Tl-substituted InGaZnO4 (R3m, 11.1% of the In sublattice, 1.4×10²¹ cm⁻³), gallium and zinc occupying different crystal layers, neutral dopant superlattice, r2SCAN cell parameters of the undoped host, SOC excluded
functional: LAK on r2SCAN geometries
remark: not checked against measurements
host-band free-carrier count per dopant: 0.00

bare TiN(100) versus amorphous Si3N4 with 4.3 NH2 and 4.3 NH per nm², initial uptake of (2,4-dimethylpentadienyl)(ethylcyclopentadienyl)ruthenium after the inhibitor ethanol (100 Pa; a full layer wherever it stays), precursor at 10 Pa
functional: transition-state theory on rev-vdW-DF2//r2SCAN+rVV10 (no better than guessing on published processes)
remark: this method missed its lab check on sticking probabilities; first steps on ideal surfaces, not a film's selectivity; one patch of a glass that a learned potential made; the slab has a lower form; this approach missed its lab check on selectivity; uptake on Si3N4 is rough; uptake on TiN(100) is rough
orders of magnitude in uptake-rate ratio, TiN(100) over Si3N4, at 250 °C: -50.9
orders of magnitude in uptake-rate ratio, TiN(100) over Si3N4, at 350 °C: -43.7

RbCu4S3 in P4/mmm
functional: r2SCAN
lattice constant a: 3.892 angstrom
lattice parameter c: 9.479 angstrom
expt.: a = 3.928, c = 9.43 Å (KCu4S3 type, single crystal, X-ray diffraction)

amorphous Ta54Al36C10 (a-Ta54Al36C10), from a melt-quench simulation
functional: PBEsol
remark: a learned potential made the glass
DOS at EF: 0.54 states/(eV atom)

ferroelectric Pca2_1 Hf0.5Zr0.5O2(111) film sandwiched between Ru(0001) electrodes under short-circuit conditions, thickness: 6 cation planes, alloy: ordered, electrodes: hcp Ru strained to the film, model: abrupt single-domain, P reference: cubic fluorite, top interface: +1/2 O per outermost cation, P direction: bottom to top
functional: LDA on r2SCAN+rVV10 geometries
remark: not checked against measurements; includes any change in the interface's reconstruction
formation energy of the O-rich interface from the stoichiometric one, referenced to O2 at 0 K without correction: -3.44 eV per O added

wurtzite Al0.75Sc0.25N with Y on 16.7% of the cation sites, (0001) film at -3% biaxial strain, one quasi-random Al28Sc12Y8N48 cell, single domain
functional: r2SCAN+rVV10
remark: this method missed its lab check
d33,f along the film normal: 7.04 pm/V

amorphous In-Ga-Zn oxide (In:Ga:Zn = 10:1:1), O atom (bonded to 2 In and 1 Ga; 3.03 Å from the defect) at an O vacancy holding one H (charge -1; as H on metal; the missing O was bonded to 3 In and 1 Zn; nearest metals In at 1.7 Å, In at 2.0 Å, In at 2.3 Å, In at 3.5 Å and In at 3.9 Å)
functional: LAK on r2SCAN geometries
remark: such values missed their lab check; a learned potential made the glass; it may ionize in a larger cell; metals trap two of the electrons, and in HSE06 such forms are almost never as stable as charge +1
C_Q(¹⁷O): 4.05 MHz

cyclo[C(CH2CH3)(SiCl)CHCHCHCH]* → cyclo[C(CH2CH3)(Si)CHCHCHCH]* + Cl* on Si-terminated IrSi(011) (b < a < c)
functional: RPBE//rev-vdW-DF2
remark: not checked against measurements
energy of reaction with all species adsorbed separately: -0.34 eV

the reaction RuO(C2H5)F3* → RuOF3* + C2H5* on Ru(0001)
functional: harmonic transition-state theory on RPBE//rev-vdW-DF2
remark: further bonds break past the saddle
log10 of the rate constant of the forward reaction in s⁻¹ at 200 °C: 5.9
log10 of the rate constant of the forward reaction in s⁻¹ at 300 °C: 7.2
log10 of the rate constant of the forward reaction in s⁻¹ at 400 °C: 8.1
log10 of the reverse reaction rate per site in s⁻¹ at unit coverages and 300 °C: 4.0

CoSi2(111) slab with one Ge atom substituted at the Co site 3.8 Å below its Si-terminated surface
functional: rev-vdW-DF2
height of the germanium atom over the uppermost atoms of the pristine surface: -3.62 angstrom
Ge displacement from the ideal lattice site: 0.15 angstrom
distance between Ge and the closest Si atom: 2.51 angstrom
Ge Bader charge: -0.76 e
maximum host-atom displacement Δr_max: 0.43 angstrom

(111) surface of SrF2, reaction Sr* + F* + CH3OH(g) → Sr(OCH3)* + HF(g) at a top Sr atom (originally bonded to 7 F), lateral cell area of 1.29 nm²
functional: RPBE//r2SCAN+rVV10
remark: not checked against measurements
ΔE_uptake of the ligand: 1.00 eV

adsorbed IF5 on bare Cu(111), molecular adsorption, coverage 1.14 nm⁻²
functional: r2SCAN+rVV10
remark: partly dissociated, with a bond stretched by over 18%
Bader charge on the adsorbate (net, positive for electron loss): -1.51 e
change in work function on adsorption (ΔΦ): 0.30 eV

amorphous ternary oxide containing indium and gallium in a mole ratio of 1 to 1, O atom (neighbours Ga at 1.79 Å (which has 4 O), Ga at 1.89 Å (3 O), Ga at 2.00 Å (5 O); 2.77 Å from the defect) at an O vacancy holding one H (charge +1; as H on metal; the missing O was bonded to 2 In and 2 Ga; nearest metals In at 2.2 Å, Ga at 2.4 Å, Ga at 2.4 Å, In at 2.8 Å and Ga at 3.4 Å)
functional: HSE06 ΔSCF on r2SCAN geometries
remark: not checked against measurements; a learned potential made the glass; without the cell's charged background, about 0.2 eV higher per unit of positive charge
ΔBE(O 1s) relative to the O mean in the defect-free film: 0.49 eV

the 180° domain wall on (21-30) in wurtzite ZnS, an IDB* with a kink every 2½ cells, whose step moves those kinks, at +2% biaxial strain across the polar axis
functional: r2SCAN+rVV10
remark: not checked against measurements
wall energy: 164.6 mJ/m²
domain-wall motion barrier per unit wall area: 77.2 mJ/m²
activationless field for motion of the whole domain wall at 0 K: 20 MV/cm
polarization change across the domain wall: 122.0 μC cm⁻²

C in Fd-3m, slip by 1/2[1-10] on (111), in the shuffle set, under 2% compressive biaxial strain in the plane
functional: HSE06 on r2SCAN geometries
remark: not checked against measurements
γ_usf, relaxed parallel as well as perpendicular to the slip plane: 9988 mJ/m²

bare Ti(0001), etch step CH3F(g) → CH3 (on 3 Ti) + F (on 3 Ti) (CH3F breaking its C-F bond), 1.19 nm² cell
functional: r2SCAN+rVV10
remark: not checked against measurements; r2SCAN+rVV10's magnetism here may be an artefact
Ea from the adsorbed state: 0.35 eV
ETS − E_separated reactants: -0.06 eV
energy barrier for the back reaction: 4.40 eV